Calculated properties

Crystal, Space group, System, Functional, Remark, Result
ZrBrCl, P4/nmm, on the lattice of TiBrCl, optB86b-vdW, -, density of electronic states g(E) within roughly 0.2 eV on either side of the Fermi level 1.540 states/eV per atom
BaAl4, I4/mmm, -, revPBE+SOC, -, density of electronic states g(E) within roughly 0.2 eV on either side of the Fermi level 0.281 states/eV per atom
Co2PGe, P-6m2, -, PET-OMat-S (machine-learned potential), -, mean atomic volume 12.8 A^3/atom
Cs4GaNbBr12, R-3m, -, SevenNet-l3i5 (machine-learned potential), -, mean atomic volume 40.1 A^3/atom
Cu3Au-type TaIr3, -, -, r²SCAN+rVV10, -, bulk elastic modulus 361 GPa
Nb2CN, P4/mmm, +4.5% shear strain between [001] and [110], DFT (PBEsol), -, Fermi velocity averaged over the Fermi surface 7.582 10⁵ m/s
double perovskite barium yttrium niobate, -, -4.5% uniaxial strain along [111], DFT (PBEsol), -, lowest optical phonon frequency at Γ (imaginary shown as negative) -120.6 cm-1
HfPtSe4, -, isolated sheet, HSEsol, -, electron affinity 4.50 eV
Mg4HfN4, P-43m, -, DFT (PBEsol), -, ρ 4.726 g/cc; average nearest-neighbor distance 2.104 Å; a-axis lattice constant 4.885 Å; average distance from the Hf site to its 4 nearest neighbors 2.135 Å
Sr2ZrNbO6, P4/mmm, -, PET-MAD-S 1.6 (machine-learned potential), -, mean atomic volume 13.7 A^3/atom
NbTi3O8, C222, -, DFT (PBEsol), -, mean atomic volume 11.7 A^3/atom
Ga2Al3Sb2As3, Cm, -, PET-OMat-S (machine-learned potential), without LO-TO splitting, top zone-centre optical mode 341 cm-1